First-principles data

a dielectric-dependent hybrid + spin-orbit coupling predicts that the SrZr₀.₅Hf₀.₅O₃/BaSnO₃ heterojunction grown on BaSnO₃(001) has a VBO (SrZr₀.₅Hf₀.₅O₃ − BaSnO₃) of -0.008 eV, a calculated bandgap of SrZr₀.₅Hf₀.₅O₃ of 6.157 eV and a calculated bandgap of BaSnO₃ of 3.031 eV.
a dielectric-dependent hybrid + spin-orbit coupling gives KTaO3/SrHf0.5Ti0.5O3 on KTaO3(001) a VBO (KTaO₃ − SrHf₀.₅Ti₀.₅O₃) of 0.111 eV, a calculated bandgap of KTaO₃ of 3.775 eV and a calculated bandgap of SrHf₀.₅Ti₀.₅O₃ of 4.735 eV.
HSE06 + spin-orbit coupling predicts that the GaAs₀.₅₆₂₅Sb₀.₄₃₇₅/Zn₀.₆₈₇₅Cd₀.₃₁₂₅Se₀.₅₆₂₅Te₀.₄₃₇₅ heterojunction grown on GaAs₀.₅₆₂₅Sb₀.₄₃₇₅(110) has a VBO (GaAs₀.₅₆₂₅Sb₀.₄₃₇₅ − Zn₀.₆₈₇₅Cd₀.₃₁₂₅Se₀.₅₆₂₅Te₀.₄₃₇₅) of 0.701 eV, a calculated bandgap of GaAs₀.₅₆₂₅Sb₀.₄₃₇₅ of 0.747 eV and a calculated bandgap of Zn₀.₆₈₇₅Cd₀.₃₁₂₅Se₀.₅₆₂₅Te₀.₄₃₇₅ of 1.615 eV.
a dielectric-dependent hybrid + spin-orbit coupling gives the SrSnO₃/Ba₀.₅Sr₀.₅ZrO₃ heterojunction grown on Ba₀.₅Sr₀.₅ZrO₃(001) a VBO (SrSnO₃ − Ba₀.₅Sr₀.₅ZrO₃) of -0.134 eV, a calculated bandgap of SrSnO₃ of 3.814 eV and a calculated bandgap of Ba₀.₅Sr₀.₅ZrO₃ of 5.496 eV.